Computed values

Within HISS, cubic NiSiTa (space group F4̄3m, no. 216) ((001)-plane biaxial strain: +2%) is found to have a V/N of 14.9 A^3/atom. Within HSE06 hybrid DFT, Al4NAs2P (space group P3m1) is found to have a V/N of 18.9 A^3/atom. Within r2SCAN+SOC, orthorhombic GeRh₄SiTi₂ (space group Cmmm, no. 65) is found to have a V/N of 13.8 A^3/atom. Within SevenNet-0 (machine-learned potential), rhombohedral Ce₂Rh (space group R3̄m, no. 166) (remark: doubtful: it relaxed to a cell whose proportions differ from the given one's by over 8%) is found to have a V/N of 26.6 A^3/atom. Within DFT (PBEsol), orthorhombic Li₂Se₂SnSrTe₂ (space group Fmm2, no. 42) is found to have a V/N of 27.2 A^3/atom. Within PET-MAD-S 1.6 (machine-learned potential), W2V2CN3 (space group Pm) is found to have a V/N of 9.5 A^3/atom. Within EAM (force field), tetragonal CuNi₅ (space group P4/mmm, no. 123) is found to have a V/N of 11.0 A^3/atom. monoclinic AsGa₃InN₃ (space group Cm, no. 8) ((010)-plane biaxial strain: +1%) was studied in DFT (PBEsol), where its V/N equals 14.8 A^3/atom. Within r2SCAN meta-GGA, orthorhombic Ge₃Si (space group Pmma, no. 51) ((010)-plane biaxial strain: +1.5%) is found to have a V/N of 22.6 A^3/atom. monoclinic BrCd₃Cl₂Sb (space group Pm, no. 6) was studied in HSE06 hybrid DFT, where its V/N equals 35.9 A^3/atom. tetragonal CuGaNiPd (space group I4̄m2, no. 119) was studied in TPSS, where its V/N equals 12.6 A^3/atom. rhombohedral HgMg₄S₂Se₃ (space group R3m, no. 160) was studied in r2SCAN meta-GGA, where its V/N equals 25.4 A^3/atom.